DFT results

1. TiScSi (P4/nmm): optPBE-vdW C33 212.8 GPa, C44 60.87 GPa, isotropic Poisson ratio (VRH) 0.280
2. Cu3Ag2Pd6 (R-3m): PBEsol C33 290.3 GPa, C44 51.53 GPa, isotropic Poisson ratio (VRH) 0.346
3. Pd2LaMg2 (I4/mmm): PBEsol C33 118.8 GPa, C44 15.08 GPa, isotropic Poisson ratio (VRH) 0.383, aggregate compressional wave velocity V_P 4.001 km s⁻¹, polycrystalline transverse sound velocity 1.740 km s⁻¹, Θ_D (elastic) 212.2 K
4. Al3CoTa2 (P6_3/mmc): r²SCAN C33 356.6 GPa, C44 134.4 GPa, isotropic Poisson ratio (VRH) 0.223, aggregate compressional wave velocity V_P 6.097 km s⁻¹, polycrystalline transverse sound velocity 3.639 km s⁻¹, Θ_D (elastic) 491.7 K
5. Cr3Mo5N8 (P3m1): PBEsol C33 828.7 GPa, C44 231.2 GPa, isotropic Poisson ratio (VRH) 0.243
6. SnLiAs (R-3m): N12 C33 49.72 GPa, C44 34.81 GPa, isotropic Poisson ratio (VRH) 0.233
7. YRuSi (P4/nmm): PBEsol C33 152.0 GPa, C44 47.25 GPa, isotropic Poisson ratio (VRH) 0.266, aggregate compressional wave velocity V_P 5.525 km s⁻¹, polycrystalline transverse sound velocity 3.118 km s⁻¹, Θ_D (elastic) 388.7 K
8. Mo5Nb2Ta (I4/mmm): PBEsol C33 440.9 GPa, C44 85.44 GPa, isotropic Poisson ratio (VRH) 0.315, aggregate compressional wave velocity V_P 5.948 km s⁻¹, polycrystalline transverse sound velocity 3.094 km s⁻¹, Θ_D (elastic) 408.6 K
9. Cu3YSr2O6 (P4/mmm): PBEsol C33 178.0 GPa, C44 21.69 GPa, isotropic Poisson ratio (VRH) 0.329, aggregate compressional wave velocity V_P 5.655 km s⁻¹, polycrystalline transverse sound velocity 2.855 km s⁻¹, Θ_D (elastic) 400.3 K
10. AlPd6La2 (P-3m1): PBEsol C33 164.9 GPa, C44 32.17 GPa, isotropic Poisson ratio (VRH) 0.346, aggregate compressional wave velocity V_P 4.363 km s⁻¹, polycrystalline transverse sound velocity 2.118 km s⁻¹, Θ_D (elastic) 268.2 K
11. ZrNb3N4 (P-6m2): PBEsol C33 648.9 GPa, C44 180.0 GPa, isotropic Poisson ratio (VRH) 0.244, aggregate compressional wave velocity V_P 8.411 km s⁻¹, polycrystalline transverse sound velocity 4.894 km s⁻¹, Θ_D (elastic) 732.9 K
12. NiAs-type zirconium monotelluride: r²SCAN C33 200.2 GPa, C44 112.6 GPa, isotropic Poisson ratio (VRH) 0.252, aggregate compressional wave velocity V_P 4.853 km s⁻¹, polycrystalline transverse sound velocity 2.795 km s⁻¹, Θ_D (elastic) 319.8 K
13. Mo2WCr3C6 (P3m1): PBEsol C33 869.1 GPa, C44 278.6 GPa, isotropic Poisson ratio (VRH) 0.218
14. SrGa2S4 (I422): PBEsol C33 117.1 GPa, C44 23.33 GPa, highest Gamma-point phonon wavenumber of the calculated cell 391.9 cm-1, isotropic Poisson ratio (VRH) 0.244, aggregate compressional wave velocity V_P 4.401 km s⁻¹, polycrystalline transverse sound velocity 2.561 km s⁻¹
15. Y2CaTe3 (P-3m1): PBEsol C33 77.76 GPa, C44 46.27 GPa, isotropic Poisson ratio (VRH) 0.312, aggregate compressional wave velocity V_P 3.924 km s⁻¹, polycrystalline transverse sound velocity 2.050 km s⁻¹, Θ_D (elastic) 222.4 K
16. SnNiY (P-62m): PBEsol C33 141.1 GPa, C44 73.33 GPa, isotropic Poisson ratio (VRH) 0.270, aggregate compressional wave velocity V_P 4.870 km s⁻¹, polycrystalline transverse sound velocity 2.736 km s⁻¹, Θ_D (elastic) 338.0 K
17. CuPdBa2P2 (P-6m2): PBEsol C33 112.2 GPa, C44 36.59 GPa, isotropic Poisson ratio (VRH) 0.285, aggregate compressional wave velocity V_P 4.429 km s⁻¹, polycrystalline transverse sound velocity 2.428 km s⁻¹, Θ_D (elastic) 282.2 K
18. NbCaO3 (R3c): PBEsol C33 158.9 GPa, C44 78.95 GPa, isotropic Poisson ratio (VRH) 0.334, aggregate compressional wave velocity V_P 7.130 km s⁻¹, polycrystalline transverse sound velocity 3.560 km s⁻¹, Θ_D (elastic) 515.4 K
19. Y3Si2 (P4/mbm): PBEsol C33 115.5 GPa, C44 67.09 GPa, isotropic Poisson ratio (VRH) 0.244
20. Ga13C2 (R-3m): r²SCAN C33 141.6 GPa, C44 34.92 GPa, isotropic Poisson ratio (VRH) 0.295, aggregate compressional wave velocity V_P 4.830 km s⁻¹, polycrystalline transverse sound velocity 2.606 km s⁻¹, Θ_D (elastic) 322.2 K
21. Sc4CSeS2 (I4/mmm): r²SCAN C33 223.1 GPa, C44 60.64 GPa, isotropic Poisson ratio (VRH) 0.211, aggregate compressional wave velocity V_P 7.149 km s⁻¹, polycrystalline transverse sound velocity 4.325 km s⁻¹, Θ_D (elastic) 550.6 K
22. Ag8Rh (I4/mmm): PBEsol C33 160.3 GPa, C44 54.44 GPa, isotropic Poisson ratio (VRH) 0.370, aggregate compressional wave velocity V_P 4.066 km s⁻¹, polycrystalline transverse sound velocity 1.846 km s⁻¹, Θ_D (elastic) 244.6 K
23. VFr2OF5 (I4mm): PBEsol C33 23.58 GPa, C44 5.86 GPa, isotropic Poisson ratio (VRH) 0.344, aggregate compressional wave velocity V_P 2.124 km s⁻¹, polycrystalline transverse sound velocity 1.036 km s⁻¹, Θ_D (elastic) 125.6 K
24. CoHfGe2 (P4/nmm): PBEsol C33 200.9 GPa, C44 103.2 GPa, isotropic Poisson ratio (VRH) 0.256, aggregate compressional wave velocity V_P 4.985 km s⁻¹, polycrystalline transverse sound velocity 2.854 km s⁻¹, Θ_D (elastic) 380.2 K